Calculated properties

rubidium tetrafluoroberyllate (Rb2BeF4) [Pnma, #62] by DFT (r2SCAN) -> stiffness coefficient c11 56.9 GPa, stiffness coefficient c12 23.0 GPa, stiffness coefficient c13 23.8 GPa, stiffness coefficient c22 53.1 GPa, stiffness coefficient c23 18.8 GPa, stiffness coefficient c33 51.7 GPa
Sc5SeS5 [C2/m, #12] by DFT (r2SCAN) -> stiffness coefficient c44 40.7 GPa, stiffness coefficient c55 69.9 GPa, stiffness coefficient c66 42.1 GPa, stiffness coefficient c15 -16.1 GPa, stiffness coefficient c25 1.7 GPa, stiffness coefficient c35 21.3 GPa
V3Sn [Cmcm, #63] by DFT (r2SCAN) -> stiffness coefficient c44 40.6 GPa, stiffness coefficient c55 79.1 GPa, stiffness coefficient c66 83.2 GPa
Mg3Al [P6_3/mmc, #194] by DFT (r2SCAN) -> stiffness coefficient c11 80.7 GPa, stiffness coefficient c12 35.7 GPa, stiffness coefficient c13 31.6 GPa, stiffness coefficient c33 76.6 GPa, stiffness coefficient c44 14.5 GPa